{"compound": "low-density non-crystalline InGaZnO4 (mass density 5.53 g/cm³)", "system": "O atom (bonded to 2 In and 1 Ga; 3.74 Å from the defect) at interstitial H (charge -1; as H on metal; nearest metals Ga at 1.5 Å, Ga at 2.5 Å, Ga at 2.6 Å, Zn at 3.2 Å and Ga at 3.4 Å)", "method": "r²SCAN", "remark": "such values missed their lab check; a learned potential made the glass; usually not the lowest form at this charge; includes a lasting rearrangement of the glass", "C_Q(¹⁷O) [MHz]": 5.32, "EFG asymmetry parameter η": 0.48}
{"compound": "reaction Ir(C2H4)2(acac)* → Ir(C2H4)(acac)* + C2H4* on Ir(211)", "system": "acac: acetylacetonate", "method": "rev-vdW-DF2", "remark": "this method missed its lab check; it probably has a faster way to split; DFT didn't follow the whole path", "intrinsic activation energy of the surface step, from the adsorbed reactant [eV]": 0.22, "ETS − E(gas-phase reactant) [eV]": -2.98}
{"compound": "h-BN", "space_group": "#194", "system": "complex formed by a C-for-N substitution and H in an interstitial position, at the measured lattice, charge 0, C3v symmetry, atom: the defect's C, with 1 H and 3 B as neighbours", "method": "r²SCAN", "largest wavenumber from the one-atom partial Hessian (rest of the lattice frozen) [1/cm]": 1079, "Einstein wavenumber along the intermediate principal axis (all other atoms fixed) [1/cm]": 1078, "lowest principal Einstein frequency of the atom with the rest of the lattice held fixed [1/cm]": 885}
{"compound": "H-covered Si(001)-(2×1) with rebonded SB step edges, apart from the reacting sites", "system": "reaction SiHCl3(g) → SiHCl2* + Cl* (dissociative adsorption) at the two atoms of the upper terrace's last dimer (bare Si and bare Si), 4.73 nm² cell", "method": "transition-state theory on rev-vdW-DF2//r²SCAN+rVV10", "remark": "r2SCAN+rVV10 missed its lab check on barriers; a bare dimer is flat rather than buckled in some state", "log10(k/s⁻¹) from the adsorbed state at 800 °C": 10.6}
{"compound": "amorphous indium zinc oxide with an atomic In:Zn ratio of 1:2", "system": "metal atom (of those within 4 Å) whose 1s level changes most at interstitial H (charge +1)", "method": "LAK on r²SCAN geometries", "remark": "such values missed their lab check, which had only other elements; a learned potential made the glass", "mean absolute ¹¹⁵In NQCC (C_Q) for 4 sites occupied by In [MHz]": 218, "lowest absolute value of C_Q(¹¹⁵In) across 4 sites occupied by indium [MHz]": 156, "magnitude of the ¹¹⁵In NQCC C_Q, highest of 4 In-occupied sites [MHz]": 285, "standard deviation (1σ) of the magnitude of the ¹¹⁵In quadrupolar coupling constant C_Q over 4 In sites [MHz]": 71}
{"compound": "(101) surface of α-cristobalite SiO2 with a single-silanol density of 4.9 nm⁻²", "system": "ordered monolayer of the aminosilane C11H19NSi (O-H* + R-SiMe2(NMe2) → O-SiMe2R* + HNMe2, R = benzyl), 2.45 molecules per nm², 2 per cell", "method": "BEEF-vdW on rev-vdW-DF2 geometries", "remark": "not checked against measurements", "grafting energy per molecule from the vapour onto the ungrafted surface (favourable when negative) [eV]": -1.14}
{"compound": "AsMe3 adsorbed on hydroxylated α-Al2O3(0001), with 15.3 bridging OH per nm²", "system": "coverage 0.73 per nm², intact", "method": "RPBE-D3//r²SCAN+rVV10", "remark": "not checked against measurements", "adsorption energy (negative if bound) [eV]": -0.54}
{"compound": "a-InGaZnO (In:Ga:Zn = 1:1:4) with one O atom replaced by F", "system": "at an O site originally bonded to Ga at 1.82 Å, Zn at 1.90 Å, Zn at 1.94 Å", "method": "HSE06", "remark": "a learned potential made the glass; not checked against measurements; one site in one model", "(+/−) CTL below the CBM [eV]": -0.38}
{"compound": "YPt2Si2", "space_group": "P4/nmm", "method": "r²SCAN", "a-axis lattice constant [Å]": 4.174, "c [Å]": 9.845}
{"compound": "HF/a-HfO2 with 6.7 surface OH groups per nm²", "system": "coverage 0.84 per nm², intact", "method": "r²SCAN+rVV10", "remark": "partly dissociated, with a bond stretched by over 18%; one small patch, and a learned potential made the glass; at best metastable, as a reacted form is lower in r2SCAN+rVV10", "shortest H-O bond length between adsorbate and surface [Å]": 1.25, "length of the shortest F-H···O H-bond, measured from the adsorbate H atom to the acceptor [Å]": 1.25, "largest adsorption-induced change in F-H bond length [Å]": 0.166}
{"compound": "the reaction CCHCCHO* → CCHO* + CHC* on Mo(321)", "method": "r²SCAN+rVV10//rev-vdW-DF2", "remark": "the same calculation in rev-vdW-DF2 missed its lab check", "intrinsic activation energy of the surface step, from the adsorbed reactant [eV]": 0.50}
{"compound": "F in place of one Si atom in the top plane of the Si-terminated hexagonal MoSi2(10-11) surface", "system": "F relaxes off the site", "method": "BEEF-vdW on rescaled rev-vdW-DF2 geometries", "remark": "the same calculation in rev-vdW-DF2 missed its lab check on pure metals; metastable, as the impurity lies lower away from the site", "energy to replace one silicon atom with fluorine, referred to gaseous HF less half a molecule of H2 and to solid silicon [eV]": 0.37, "E_seg (vs. equivalent site 4.5 Å deep, negative when this site is preferred) [eV]": -3.10}
{"compound": "amorphous indium gallium oxide with an atomic In:Ga ratio of 1:5", "system": "Ga atom (neighbours O at 1.88, 1.93, 2.00 and 2.16 Å; H at 1.55 Å; nearest metal Ga at 2.83 Å; 1.55 Å from the defect) at an O vacancy holding two H (charge +2; as one H on metal and a hydroxyl; the missing O was bonded to 3 Ga; nearest metals Ga at 2.0 Å, Ga at 2.2 Å, Ga at 2.6 Å, Ga at 3.2 Å and Ga at 3.4 Å)", "method": "r²SCAN", "remark": "such values missed their lab check; a learned potential made the glass", "gallium-71 quadrupolar coupling C_Q [MHz]": -39.5, "EFG asymmetry parameter η": 0.31}
{"compound": "Cu self-diffusion along the Σ9 (111)/(-1-15)[1-10] asymmetric tilt grain boundary in fcc Cu", "method": "PBEsol", "remark": "the same calculation in r2SCAN missed its lab check", "activation energy for diffusion along [1-10] (including any defect formation energy) [eV]": 1.12, "activation energy for diffusion along [11-2] (including any defect formation energy) [eV]": 1.55}
{"compound": "Ce-substituted Pca2₁ HfO2, 12.5% of cation sites", "system": "(111) film at -2% biaxial strain, one quasi-random Hf28Ce4O64 cell, single domain, axis 1 the long one and 3 along the polarization as counted from fluorite", "method": "r²SCAN", "remark": "not checked against measurements", "elastic constant C44 [GPa]": 90, "elastic constant C55 [GPa]": 87, "elastic constant C66 [GPa]": 127}
{"compound": "wurtzite GaN", "space_group": "P63mc", "system": "Ir on Ga's site, net spin 2 μB at charge 0 and 3 μB at charge -1", "method": "r²SCAN", "remark": "from an extrapolated curve; such barriers missed their lab check, and real ones can be far lower", "classical hole-capture energy barrier from the crossing of the configuration-coordinate curves, initial charge -1 [eV]": 1.01}
{"compound": "the gas-phase reaction HfCl2(OiPr)2 → HfCl(OiPr)2 + Cl", "method": "CCSD(T)//PBE0-D3(BJ)", "remark": "not checked against measurements", "bond dissociation enthalpy (BDE) at 298 K [kJ mol⁻¹]": 516.1}
{"compound": "AlAs", "space_group": "#216", "system": "Te_As at the (111) intrinsic stacking fault, charge +1", "method": "PBEsol on r²SCAN geometries", "remark": "not checked against measurements", "dopant segregation energy at the site closest to the fault plane, taken from the side of the polar fault with the lower dopant energy, negative values meaning segregation is favored [eV]": 0.017, "dopant segregation energy at the most favorable site near the fault, taken from the side of the polar fault with the lower dopant energy, negative values meaning segregation is favored [eV]": -0.005}
{"compound": "nitrogen–yttrium neutral-atom pair in isolation", "system": "lowest electronic state found, head-on collision, by centre-of-mass energy", "method": "scalar-relativistic LDA", "remark": "not checked against measurements", "distance of closest approach r0 at E = 1000 eV [Å]": 0.4127, "distance of closest approach r0 at E = 3000 eV [Å]": 0.2656}
{"compound": "Zr2Ni12P7", "space_group": "#174", "system": "r2SCAN structure", "method": "r²SCAN + Boltzmann transport with a constant relaxation time", "remark": "this method missed its lab check on Hall coefficients for a constant mean free path; the mean Hall coefficient's sign depends on the scattering that is assumed; so anisotropic that a polycrystal's value can lie far from the mean", "ordinary Hall coefficient for B ∥ a and ωcτ ≪ 1 at 295 K (RH < 0 for electrons) [×10⁻¹⁰ m³/C]": 5.63, "ordinary Hall coefficient R0 in the low-field limit (T = 295 K, H ∥ c, negative for electrons) [×10⁻¹⁰ m³/C]": -6.33, "directionally averaged low-field Hall coefficient R0 at T = 295 K [×10⁻¹⁰ m³/C]": 1.65}
{"compound": "InMe3 adsorbed on hydroxylated hexagonal La2O3(0001), with 10.0 OH per nm²", "system": "coverage 0.83 per nm², intact", "method": "r²SCAN+rVV10", "remark": "not checked against measurements; one of several forms of this termination; the surface is metastable, as it has a lower form; a bond of the surface opens", "adsorption energy (negative if bound) [eV]": -1.61}
{"compound": "OH- and NH-terminated β-Si3N4(0001) (6.0 OH/nm², 6.0 NH/nm²)", "system": "reaction O-H* + HfCp2Me2 → O-Hf(C5H5)2Me* + CH4 (HfCp2Me2 = bis(cyclopentadienyl)dimethylhafnium), 1.50 nm² cell", "method": "ωB97M-V//r²SCAN+rVV10", "remark": "not checked against measurements; the slab has a lower form", "reaction energy from the separated reactants to the adsorbed products [eV]": -2.77, "ΔE_rxn (separated reactants → separated products) [eV]": -2.55, "energy required to desorb the gaseous product [eV]": 0.22}
{"compound": "reaction HiPr-amd* → iPr-amd* + H* on Si-terminated CoSi2(111)", "system": "HiPr-amd: N,N'-diisopropylacetamidine, iPr-amd: N,N'-diisopropylacetamidinate", "method": "optB88-vdW//rev-vdW-DF2", "remark": "not checked against measurements", "surface reaction energy ΔE, each adsorbate in its own cell [eV]": -0.15}
{"compound": "SnS-type GeS monolayer", "system": "at +4% biaxial strain, relaxed from a polar start", "method": "r²SCAN+rVV10", "remark": "not checked against measurements", "Ev(Γ) vs. top-surface vacuum level [eV]": -5.417, "conduction band minimum at 0.73 of the way along Γ–Y relative to the top vacuum level [eV]": -3.227}